Computed values

formula; system; method; smallest bond length d(Si–Co) [Å]; longest Si–Co bond length [Å]; bond distance R(Si–Si) [Å]; Si–N(ads) bond length [Å]
clean Si-Co-Si trilayer-terminated CoSi2(111); "surface Si atom (bonded to 3 Co and Si, and to N of the adsorbate; 0.1 Å above the adsorbate-free surface's top heavy atom; one of 2 alike) beside intact adsorbed ZrCp(NMe2)3, coverage = 0.91/nm2"; r2SCAN+rVV10; 2.26; 2.31; 2.60; 1.87